First-principles data

Compound  Space group  System  Functional  Remark  Result
AlN(10-10) surface with one NH2 bonded to each topmost Al atom and one H to each topmost N atom  -  reaction N-AlMe2* + NH2 → N-AlMe(CH2)* + NH3 (hydrogen abstraction by a radical; following N-H* + AlMe3 → N-AlMe2* + CH4; the grafted Al is bonded to one N and one NH2 of the surface), lateral cell size 0.93 nm²  transition-state theory on HSE06-D3(BJ)//r2SCAN+rVV10  not checked against measurements  log10(r/s⁻¹) per free site from the gas at 1 Torr and 100 °C 2.9; log10(r/s⁻¹) per free site from the gas at 1 Torr and 200 °C 2.9; log10(r/s⁻¹) per free site from the gas at 1 Torr and 300 °C 3.0; log10(r/s⁻¹) per free site from the gas at 1 Torr and 400 °C 3.1; log10(kf/s⁻¹) at 100 °C starting from the adsorbed pre-reaction complex 9.4; log10(kf/s⁻¹) at 200 °C starting from the adsorbed pre-reaction complex 9.7
amorphous Ga-Zn oxide (Ga:Zn = 2:1)  -  Ga atom (bonded to 5 O; 3.70 Å from the defect) at interstitial H (charge -1; as H on metal; nearest metals Zn at 1.6 Å, Zn at 1.7 Å, Zn at 2.4 Å, Zn at 2.8 Å and Ga at 3.5 Å)  r2SCAN meta-GGA  not checked against measurements; a learned potential made the glass; usually not the lowest form at this charge; includes a lasting rearrangement of the glass; without the cell's charged background, about 0.2 eV higher per unit of positive charge; with the core hole its sign may differ  initial-state contribution to the Ga 1s binding energy shift from the average over Ga atoms in the defect-free film -0.75 eV; ΔEB(Ga 1s, initial state) with respect to the same site in the defect-free cell -0.09 eV
amorphous InGaZnO4 quenched at 270 K/ps  -  Zn atom (bonded to 4 O; 3.58 Å from the defect) at an O vacancy (charge +2; the missing O was bonded to 1 In, 1 Ga and 1 Zn; nearest metals Zn at 1.7 Å, In at 2.1 Å, Ga at 2.9 Å, Zn at 3.2 Å and Zn at 3.5 Å)  r2SCAN meta-GGA  such values missed their lab check; a learned potential made the glass; includes a lasting rearrangement of the glass  ⁶⁷Zn quadrupolar coupling constant C_Q -18.8 MHz; ηQ 0.81
gaseous cyclo[C(CH2CH3)(SiCl3)CHCHCHCH]  -  partial pressure 10 Pa in 100 Pa of N2  unimolecular rate theory on PBE0-D3(BJ)  the same calculation in ωB97M-V missed its lab check on main-group rates; faster routes may be missing  upper bound on the total one-step unimolecular decomposition rate constant, as log10(k/s⁻¹), at 100 °C -18.3; upper bound on the total one-step unimolecular decomposition rate constant, as log10(k/s⁻¹), at 200 °C -9.9; upper bound on the total one-step unimolecular decomposition rate constant, as log10(k/s⁻¹), at 300 °C -4.5; upper bound on the total one-step unimolecular decomposition rate constant, as log10(k/s⁻¹), at 400 °C -0.7; T(k_tot,upper = 0.01 s⁻¹) for one-step unimolecular decomposition 360 °C
gas-phase dissociation In(tBu)2 → In(tBu) + tBu  -  -  B2GP-PLYP-D3(BJ)//ωB97X-D3(BJ)  not checked against measurements  bond dissociation energy at 0 K 0.68 eV
Σ27 (115)[1-10] symmetric tilt grain boundary in rock-salt TiC  -  -  DFT (PBEsol)  not checked against measurements  work of separation 3.32 J m⁻²
organosilicate glass (SiCOH) with CH2 as a quarter of its bridges (modelled as Si32C16O48H32)  -  reaction Si-C + H2 → Si-H + H-C of one molecule with one Si-C bond, at one 1.86 Å bond picked as typical, with the attacked Si bonded to 2 O and 2 C, and the leaving C to 2 H and 2 Si at angles of 107°, 110° and 115° to the bond, at the transition state  r2SCAN+rVV10  the glass is a bond-switching model; other bonds change too  magnitude of the imaginary frequency with all other glass atoms fixed 1050 cm^-1; d(Si–C) between the attacked and leaving atoms 2.24 Å; Si–H attack distance (target atom to the attacking atom of the molecule) 1.67 Å; distance between the attacking H of the molecule and the transferred H 1.14 Å; leaving C–transferred H separation 1.31 Å
rutile TiO2 supercell (16 formula units) with 1 La substituting for Ti and 1 F for O  -  Cm symmetry, lowest in energy of the configurations tested, zero-stress cell, axes as in ideal rutile (a ≤ b), single domain at constant strain and 0 K  DFT (PBEsol)  the same calculation in r2SCAN+rVV10 missed its lab check; the rutile cell is partly reconstructed; the rutile cell can't hold a distortion that may lower it; the cell is polar, so this may be a frozen ferroelectric's response; undoped rutile TiO2 comes out much too soft  effective k value along b over ±1 MV/cm 115; induced polarisation along the b axis at 1 MV/cm, in the stiffer sense 9.49 μC/cm2; b-axis energy storage density (ESD) at 1 MV/cm in the stiffer sense 3.88 J/cm³; induced polarisation along the b axis at 1 MV/cm (softer polarity) 10.70 μC/cm2; Wst (1 MV/cm, E ∥ b, softer sense) 4.17 J/cm³
Hf substituting for Al at the 180° domain wall on (21-30) in wurtzite AlN  -  IDB* wall with kinks 2½ cells apart that move as it steps, under +2% biaxial strain transverse to the polar axis, one defect of charge +1 per 82 Å² of wall  r2SCAN on r2SCAN+rVV10 geometries  not checked against measurements  ΔE‡ for motion of the undefected domain wall, same area of wall 0.843 eV
gaseous BMe(NH2)  -  name: amido(methyl)boron  r2SCAN-D4//ωB97X-D3(BJ)  not checked against measurements; more diffuse functions might bind the anion more  AEA -0.17 eV; VDE (anion) 0.02 eV
the gas-phase reaction Rh(EtCp)(chd) → Rh(cyclo[CH2CHCHCHCHCH])(EtCp) + H  -  chd: 1,3-cyclohexadiene  rev-vdW-DF2//PBE0-D3(BJ)  not checked against measurements  molar enthalpy of reaction at 298 K 338.2 kJ/mol
chlorinated monoclinic HfO2(-111), with 9.2 Cl per nm²  -  reaction Hf* + 4 Cl* + 2 N2H4(g) → Hf vacancy + HfCl4(N2H4)2(g) at a top Hf atom (originally bonded to 4 O and 3 Cl), 1.31 nm² cell  r2SCAN+rVV10  not checked against measurements; includes the strain of a crowded layer; may include a rearrangement of the surface  energy of the overall reaction per atom removed -0.81 eV
amorphous phase of In-Ga-Zn-O with 2:3:1 cation stoichiometry  -  In atom (neighbours O at 2.09, 2.12, 2.19 and 2.39 Å; nearest metal Zn at 2.77 Å; 1.88 Å from the defect) with the most spin in its sphere at an O vacancy (charge +1; the missing O was bonded to 2 In, 1 Ga and 1 Zn; nearest metals Zn at 1.6 Å, In at 1.9 Å, In at 2.4 Å, Ga at 2.6 Å and Ga at 3.7 Å)  LAK on r2SCAN geometries  not checked against measurements; a learned potential made the glass; it may ionize in a larger cell; the isotropic part lacks core polarization; this form is never the stable one in HSE06  isotropic part of the ¹¹⁵In hyperfine tensor 5655 MHz; weakest principal hyperfine coupling to the indium-115 nucleus 5566 MHz; intermediate-magnitude principal value of the ¹¹⁵In hyperfine tensor 5571 MHz; strongest principal hyperfine coupling to the indium-115 nucleus 5829 MHz
ordered Hf0.5Zr0.5O2  P21  Mg_Zr defect, atomically ordered alloy  r2SCAN meta-GGA  -  nearest-neighbour distance dNN of Mg (neighbour: O), charge 0 1.97 Å; off-centre displacement of the Mg atom at charge 0 0.31 Å
molybdenum disilicide  I4/mmm  F_i defect  PBEsol + defect scattering theory  not checked against measurements; only the initial slope, as a whole at.% may add far less; may not be converged with the cell's size  orientationally averaged specific residual resistivity (dilute limit) 25.9 μΩ cm per at.%
c-[C(CHCH3)CHCHCHCHCH]* + O* → c-[C(CHCH2)CHCHCHCHCH]* + OH* on Mo(321)  -  -  RPBE//rev-vdW-DF2  -  activation barrier with respect to the separately adsorbed reactants 1.27 eV
PF2 adsorbed on the Mo/N-terminated (001) surface of β-Mo2N  -  -  rev-vdW-DF2  some starts fell apart, so it may be short-lived  d_min(P–Mo), adsorbate P to surface Mo 2.36 Å; d_min(F–Mo), adsorbate F to surface Mo 2.38 Å; maximum F-P bond length within the adsorbate 1.73 Å
one H2O molecule on free-standing monolayer 1H-WS2 with two S vacancies, one in each face and as close as they can be  -  -  RPBE-D3(0) on r2SCAN+rVV10 geometries  r2SCAN+rVV10 missed its lab check on the few such cases measured; one such state, which may not be the lowest  energy relative to the free gas (dissociated and chemisorbed) -0.86 eV
180° domain wall on (010) in polar orthorhombic (Pca21) Hf0.944Ce0.056O2  -  wall without reversal of the tetragonal pattern, polar layer facing polar layer, one random supercell of 216 sites  r2SCAN+rVV10  -  unit-cell edge a of a single domain 5.249 Å; lattice constant b (of a single domain) 5.044 Å; c-axis lattice parameter (single domain) 5.069 Å
scission of CH2CHCH2NC* into CH2CHCHNC* and H* on the (100) face of the δ phase of Ni2Si terminated by Ni (axes b < a < c)  -  -  rev-vdW-DF2  this method missed its lab check  activation barrier relative to the adsorbed reactant 0.89 eV
4H-silicon carbide  P63mc  F_C-O_i complex, 4H polytype, charge 0, spin 1/2, on the quasi-cubic site of C, about Cs symmetry, nucleus: Si with 4 C at 1.88 to 1.89 Å, 2.91 Å from the atom with the most spin, mean of 2 alike  r2SCAN on HSE06 geometries  probably depends on the cell's size  Voronoi atomic spin population ρ 0.003 electrons
an extra Ga atom in organosilicate glass (SiCOH) with one methyl group to three Si  -  charge +1, mean over cells  r2SCAN+rVV10 on r2SCAN geometries  not checked against measurements; the glass is a bond-switching model  diffusion barrier for 10 Å of travel starting at the global-minimum site 0.52 eV
gas-phase reaction SnCl3(NEt2) → SnCl3 + NEt2  -  -  ωB97M(2)//PBE0-D3(BJ)  not checked against measurements  DH_298 (bond dissociation enthalpy) 259.5 kJ/mol
sinoite (disilicon dinitride oxide)  -  S_O defect  r2SCAN meta-GGA  -  unpaired electron number in the q = +1 state 1; unpaired electron number in the q = 0 state 0.0; unpaired electron number in the q = -2 state 0.0